Within r2SCAN, a 2D slab of lead tin oxide (PbSnO₂) (+1.5% uniaxial strain along a shortest lattice vector) is found to have a theoretical band gap of 2.9 eV.
Within MACE-MPA-0 (machine-learned potential), bismuth niobium selenide (BiNbSe₄) (space group #65) is found to have a volume of 29 Å³/atom.
lanthanum iron aluminum oxide (La₂FeAlO₆) (space group #123) was studied in MACE-MPA-0 (machine-learned potential) (remark: without LO-TO splitting), where its highest zone-center phonon equals 592 cm-1.
lanthanum lutetium aluminum oxide (La₂LuAl₃O₉) (space group #65) was studied in r2SCAN, where its volume equals 10 Å³/atom.